DFT results

Calculations on a (010)-oriented surface of orthorhombic CdNa in Pmmn (7.8 Å thin film) with LDA yield a surface energy of 0.52 J/m2.
Calculations on WSSe in Imm2 with MACE-MPA-0+D3(BJ) (machine-learned potential) yield a volume of 19.3 Å³/atom.
With r²SCAN, we obtain for Al3GaP3As in Cm a static dielectric constant of 10.2.
With LDA, we obtain for Ti substituting for Sn (next to 6 S) in Sn2S3Se in P3m1 (under +1% of biaxial strain in the (0001) plane, 1 in 8) a substitution energy of -2.14 eV.
Calculations on monoclinic Pb6SSe5 in C2/m with PET-OMat-S (machine-learned potential) yield a formation energy of -0.56 eV/atom.
Calculations on monoclinic Al4Ir3 in C2/m with PBE yield a density of states within about 0.4 eV of the Fermi level of 0.482 states/eV per atom.
Calculations on a (010)-oriented surface of orthorhombic indium monoselenide in Pnnm (5.6 Å thin film) with PW91 (remark: doubtful: it includes the strain energy of another functional's geometry) yield a surface energy of 0.49 J/m2.
With PBEsol, we obtain for a (001)-oriented surface of orthorhombic MoW2Si6 in C222 (19.9 Å thin film) a work function of 4.48 eV.
Calculations on ilmenite-type lithium niobate in R-3 with GLLB-SC yield a hole mass (harmonic mean over directions) of 2.083 m_e.
With rev-vdW-DF2, we obtain for a neutral missing scandium atom in trigonal Sc2Ge2Te5 in P-3m1 (36-atom supercell, elemental reference states) a formation energy of 4.25 eV.
Calculations on Pt4SSe7 in Pm with r²SCAN+D3(BJ) yield a formation energy of -0.45 eV/atom.
Calculations on orthorhombic PtPd5Ge3 in Amm2 with LDA yield a density of states within about 0.4 eV of the Fermi level of 0.227 states/eV per atom and an energy of mixing from Pd2Ge and Pt2Ge in the P-62m structure of -2.673 meV/atom.
With PBEsol, we obtain for rhombohedral AlIn4P5 in R3m a volume of 24.4 Å³/atom.
With Stillinger-Weber (force field), we obtain for rhombohedral Zn5SeTe4 in R3m a bulk modulus of 61 GPa.
With HSE06@PBE, we obtain for a two-dimensional structure of Ga2SeS a computed band gap of 2.84 eV.
With PBEsol, we obtain for a (001)-oriented surface of monoclinic KSbO2 in C2/c (6.9 Å thin film) an electron affinity of 2.60 eV.
With PET-OMAD-S (machine-learned potential), we obtain for monoclinic Al3Ag in C2/m a formation energy of -0.03 eV/atom.
Calculations on a neutral hafnium-on-zirconium antisite defect in trigonal ZrHfCN in P3m1 (supercell of 36 atoms) with PBEsol yield a density of states within about 0.4 eV of the Fermi level of 0.312 states/eV per atom.
With PBE, we obtain for monoclinic hafnium oxide in P2_1/c a shortest distance between two atoms of 2.045 Å.
With PBE, we obtain for rhombohedral In5PAs2Sb2 in R3m a bulk modulus of 44 GPa.
With PBE, we obtain for rhombohedral OsCuO3 in R-3c a volume of 10.6 Å³/atom.
With PBE, we obtain for a (11-20)-oriented surface of trigonal ZnHg2S2Se in P3m1 (6.2 Å thin film) an electron affinity of 4.53 eV.
With PBEsol, we obtain for a (110)-oriented surface of tetragonal Rh2WTi in P4/mmm (9.8 Å thin film) a work function of 4.39 eV.
Calculations on monoclinic SnSiO4 in P2_1 with PBE yield a volume of 18.7 Å³/atom.
With LDA, we obtain for a sheet of YCl in R-3m (1 layer) a work function of 5.06 eV.
Calculations on orthorhombic Nb4SiTe4 in Pbam with PBE+D3(BJ) yield a lattice constant a of 10.23 Å, a lattice constant b of 17.79 Å, a lattice constant c of 4.807 Å, a density of 6.913 g/cm³, a mean distance to the nearest neighbour of 2.673 Å and a mean spacing of the layers of 8.893 Å.
With rev-vdW-DF2, we obtain for trigonal MoZrSe2Te2 in P3m1 a lattice constant a of 3.571 Å and a lattice constant c of 13.57 Å.
Calculations on a sheet of Hf2ZrSnSe4Te3S with PBE (remark: doubtful: it includes the strain energy of another functional's geometry) yield an energy of mixing from Hf2Zr2Se4Te3S and Hf2Sn2Se4Te3S as such sheets of 3.792 meV/atom.
With revPBE, we obtain for a neutral missing iridium atom in orthorhombic IrRhO4 in Cmmm (supercell of 24 atoms) a density of states within about 0.4 eV of the Fermi level of 0.666 states/eV per atom.
With r²SCAN, we obtain for As substituting for Si in Si in Ia-3 (3.12% As) a lattice constant a of 6.645 Å, a mean distance from the doped site to its 4 nearest neighbours of 2.443 Å and a change in volume per atom of 0.038 %.
Calculations on a two-dimensional structure of monoclinic VTa3Se8 in C2/m (2-layer stack) with LDA yield a work function of 5.27 eV.
With LDA, we obtain for rhombohedral AlFe2Mn in R-3m a computed gap between filled and empty levels of 0.039 eV.